DFT results

Formula & System & Method & Remark & Energy of the heaped or upright form less the flat-lying form [eV] \\
\hline
a 5-atom Ta cluster on monolayer WSe2 & unreacted with the surface & DFT (PBEsol) & the same calculation in r2SCAN+rVV10 missed its lab check; rests on an intact structure that is metastable against reacting with the surface; the flat form isn't level & -2.20 \\
a 5-atom Ni cluster on bare β-Mo2N(001) & unreacted with the surface & r2SCAN+rVV10 & this method missed its lab check; the slab's magnetism may be an artefact; the flat form isn't level & 0.62 \\
5-atom Cu cluster on Cl-covered Si(100)-(2×1), each dimer atom bearing one Cl & without surface reaction & rev-vdW-DF2 & the same calculation in r2SCAN+rVV10 missed its lab check; an atom lies within the surface; rests on an intact structure that is metastable against reacting with the surface & -0.15 \\
4-atom Ag cluster on the Ru(0001) surface & without surface reaction & DFT (PBEsol) & the same calculation in r2SCAN+rVV10 missed its lab check & 0.88 \\
Sb_3 cluster on monolayer MoS2 & without surface reaction & rev-vdW-DF2 & the same calculation in r2SCAN+rVV10 missed its lab check & 1.09 \\
cluster of 6 Sb atoms on the bare (0001) surface of α-Al2O3 & without surface reaction & rev-vdW-DF2 & the same calculation in r2SCAN+rVV10 missed its lab check; the flat form isn't level & -0.63 \\
2-atom Cu cluster on TiN(111), with a full layer of O in the places of the next N, and H on one O in three & without surface reaction & DFT (PBEsol) & the same calculation in r2SCAN+rVV10 missed its lab check; an idealized termination & -0.17 \\
a 3-atom Mo cluster on Cu(100) & unreacted with the surface & DFT (PBEsol) & the same calculation in r2SCAN+rVV10 missed its lab check & 1.64 \\